{"compound": "Np4Te5", "space_group": "I4/m", "method": "r2SCAN", "remark": "the magnetic order is undecided", "magnetic moment per atom [μB/atom]": 1.94}
{"compound": "Sr2Ca3As3", "space_group": "P63/mcm, #193", "method": "r2SCAN+rVV10", "remark": "the magnetic order is undecided", "magnetic moment per atom [μB/atom]": 0.12}
{"compound": "Ca3MnN3", "space_group": "P63/m, #176", "method": "HSE06", "magnetic moment per atom [μB/atom]": 0.00}
{"compound": "Lu12V8C19", "space_group": "R-3m", "method": "r2SCAN", "magnetic moment per atom [μB/atom]": 0.00}
{"compound": "PrC16Br2", "space_group": "Pmma, #51", "method": "r2SCAN+rVV10", "remark": "4f moments left out", "magnetic moment per atom [μB/atom]": 0.00}
{"compound": "HfNiGe", "space_group": "F-43m, #216", "method": "r2SCAN", "magnetic moment per atom [μB/atom]": 0.00}
{"compound": "ordered Mg0.25Hg0.75Te", "space_group": "P-43m, #215", "method": "r2SCAN+rVV10", "magnetic moment per atom [μB/atom]": 0.00}
{"compound": "MgWN2", "space_group": "P-6m2, #187", "method": "r2SCAN", "magnetic moment per atom [μB/atom]": 0.00}
{"compound": "Ga7RhO12", "space_group": "P-1", "method": "HSE06", "magnetic moment per atom [μB/atom]": 0.00}
{"compound": "W3O8(SO4)", "space_group": "P1, #1", "method": "HSE06+D3", "magnetic moment per atom [μB/atom]": 0.00}
{"compound": "LiBaMgGaSiN4", "space_group": "I-4, #82", "method": "r2SCAN+rVV10", "magnetic moment per atom [μB/atom]": 0.00}
{"compound": "BaNi2Co2O8", "space_group": "P2/m, #10", "method": "r2SCAN+U+rVV10", "magnetic moment per atom [μB/atom]": 0.00}
{"compound": "YBO3", "space_group": "R-3c", "method": "r2SCAN", "magnetic moment per atom [μB/atom]": 0.00}
{"compound": "ScV2O4", "space_group": "P3121", "method": "r2SCAN", "magnetic moment per atom [μB/atom]": 0.00}
{"compound": "CsAlOTe", "space_group": "Cmcm, #63", "method": "r2SCAN+rVV10", "magnetic moment per atom [μB/atom]": 0.00}
{"compound": "rock salt ytterbium monoxide", "method": "r2SCAN", "magnetic moment per atom [μB/atom]": 0.00}
{"compound": "CuAlBr4 (copper(I) tetrabromoaluminate)", "space_group": "Pna21, #33", "method": "r2SCAN+rVV10", "magnetic moment per atom [μB/atom]": 0.00}
{"compound": "Na2YRu4P4", "space_group": "I4/mmm, #139", "method": "r2SCAN", "magnetic moment per atom [μB/atom]": 0.00}
{"compound": "Ag2HgSiSe2S2", "space_group": "C2", "method": "r2SCAN", "magnetic moment per atom [μB/atom]": 0.00}
{"compound": "CaTaN2", "space_group": "R-3m, #166", "method": "r2SCAN", "magnetic moment per atom [μB/atom]": 0.00}
{"compound": "Ba7RuBi2", "space_group": "Cmc21, #36", "method": "r2SCAN+rVV10", "remark": "the magnetic order is undecided", "magnetic moment per atom [μB/atom]": 0.18}
{"compound": "Na4CaPbIn2SeS7", "space_group": "Pm", "method": "r2SCAN", "magnetic moment per atom [μB/atom]": 0.00}
{"compound": "Bi4Ge4O10(BO4)(AsO4)", "space_group": "P-1, #2", "method": "HSE06", "magnetic moment per atom [μB/atom]": 0.00}
{"compound": "Al4C3 (aluminium carbide)", "space_group": "R-3c, #167", "method": "r2SCAN", "magnetic moment per atom [μB/atom]": 0.00}
{"compound": "LiCuSiS3", "space_group": "C2221, #20", "method": "HSE06", "magnetic moment per atom [μB/atom]": 0.00}
{"compound": "Ti2Pb2C", "space_group": "R-3m, #166", "method": "r2SCAN", "magnetic moment per atom [μB/atom]": 0.07}
{"compound": "Sm2Pt3Ge5", "space_group": "Ibam, #72", "method": "r2SCAN", "remark": "4f moments left out", "magnetic moment per atom [μB/atom]": 0.00}
{"compound": "VZn2Al", "space_group": "P4/mmm, #123", "method": "r2SCAN", "magnetic moment per atom [μB/atom]": 0.00}
{"compound": "Zr2Sn", "space_group": "P-62m, #189", "method": "r2SCAN", "magnetic moment per atom [μB/atom]": 0.00}
{"compound": "Gd2O3", "space_group": "R-3c", "method": "r2SCAN", "magnetic moment per atom [μB/atom]": 0.00}
{"compound": "V3Pt4", "space_group": "Amm2, #38", "method": "r2SCAN", "remark": "the magnetic order is undecided", "magnetic moment per atom [μB/atom]": 0.18}
{"compound": "Ni6Ru2Al7Si2", "space_group": "P-31m", "method": "r2SCAN", "magnetic moment per atom [μB/atom]": 0.00}